Calculated properties

amorphous SiO2 with an areal OH density of 4.1 groups/nm², reaction O-H* + O-Mo(NtBu)2(NMe2)* → (O)2Mo(NtBu)2* + HNMe2 (later ligand exchange; following O-H* + Mo(NtBu)2(NMe2)2 → O-Mo(NtBu)2(NMe2)* + HNMe2; the grafted Mo is bonded to one O of the surface), 1.45 nm² surface cell by r²SCAN+rVV10 (remark: this method missed its lab check on barriers; may be largely strain; one patch of a glass that a learned potential made) -> activation barrier 0.61 eV, reverse barrier (from the adsorbed products) 0.58 eV, overall barrier (largest rise from any state to a later one, desorption included) 0.73 eV
H-covered Si(110), reaction SiHCl(g) + H* → SiH2Cl* (insertion in a surface bond) at a surface Si atom, 1.25 nm² cell by HSE06-D3(BJ)//r²SCAN+rVV10 (remark: not checked against measurements) -> activation barrier (from the adsorbed state) 0.15 eV, transition-state energy (relative to the separated reactants) -0.71 eV, reverse barrier 1.83 eV
otherwise H-covered Si(001)-2×1, reaction F* + H* → HF(g) (recombinative desorption) at neighbouring atoms of two dimers in one row (Ge-F and Ge-H), 2.36 nm² cell by HSE06-D3(BJ)//r²SCAN+rVV10 (remark: r2SCAN+rVV10 missed its lab check on barriers; a state with two lone dangling bonds may have a lower, spin-polarized form) -> activation barrier 1.92 eV, reverse barrier (from the adsorbed products) 0.27 eV, overall barrier (largest rise from any state to a later one, desorption included) 1.94 eV
amorphous Si3N4 with 4.3 NH2 and 4.3 NH per nm², etch step (*N)SiF3 + HCl(g) → *NH + SiClF3(g) (HCl breaking the last Si-N back bond; once the site has reacted with 2 HF), at the Si that starts bonded to F at 1.58, F at 1.58, F at 1.58 and N at 1.67 Å, whose 1.67 Å bond breaks, 1.16 nm² cell by r²SCAN+rVV10 (remark: this method missed its lab check on barriers; its edge-sharing tetrahedra may be unusually reactive; one patch of a glass that a learned potential made; one site of one small amorphous model; the surface is metastable, as it has a lower form) -> activation barrier (from the adsorbed state) 0.62 eV, transition-state energy (relative to the separated reactants) 0.33 eV, reverse barrier (from the adsorbed products) 0.28 eV, overall barrier (largest rise from any state to a later one, desorption included) 0.71 eV